Calculated properties

| Formula | Symmetry | Case | Functional | Remark | Result |
|---|---|---|---|---|---|
| GaSe | P-6m2, hexagonal | neutral Li interstitial defect (Li_i), under -0.75% of biaxial strain in the (0001) plane, 32-atom cell, Se-rich | PET-OMat-S+D3(BJ) (machine-learned potential) | - | defect formation energy -1.06 eV |
| BiRuO3 | R3c | Pb substituting for Bi, 1 in 6 | DFT (PBE) | doubtful: it includes the strain energy of another functional's geometry | energy of substitution -0.47 eV |
| (11-20)-oriented ordered CdSe0.5Te0.5 surface | P3m1, trigonal | 4.4 Å film | HSE06+D3(BJ) | - | calculated minimum direct energy gap 3.092 eV |
| VSi2 | - | (0001) film, about 8 Å thick, with Nb for the outermost V | DFT (PBEsol) | - | mean nearest-neighbour distance 2.498 Å; out-of-plane distance between the outermost atoms 6.455 Å; nearest-neighbor distance between a substituted site and the rest of the film 2.541 Å |
| AlAs3In2 | I-4m2, tetragonal | - | optB88-vdW | - | calculated largest gap near E_F 0.362 eV; calculated E_LUMO − E_HOMO 0.362 eV |
| MoP3TaW | Amm2, orthorhombic | - | DFT (PBEsol) | - | E_form -0.76 eV/atom |
| BaC2N2S2 | C2/c, monoclinic | - | PBE0 | - | calculated electronic band gap 5.79 eV |
| P6PbSn2Zn3 | P-4m2, tetragonal | neutral P self-interstitial (P_i), 24-atom cell | DFT (PBE) | doubtful | M_tot per cell 0.228 Bohr magnetons; highest spin moment of any atom 0.022 Bohr magnetons |
| Al4As3In2P2Sb | Cm, monoclinic | - | PET-MAD-S 1.6 (machine-learned potential) | - | compression modulus 63 GPa |
| (010)-oriented Mo2NbW2 surface | Fmm2, orthorhombic | 9.0 Å film | DFT (PBEsol) | - | surface energy γ 3.20 J/m^2 |
| (11-20)-oriented ordered In0.2Al0.8P surface | R3m, rhombohedral | 7.8 Å film | PET-OMat-S (machine-learned potential) | - | surface energy γ 0.77 J/m^2 |
| GeSiCSn | R3m | - | rSCAN | - | DOS within ~0.4 eV of E_F 0.038 states/eV per atom |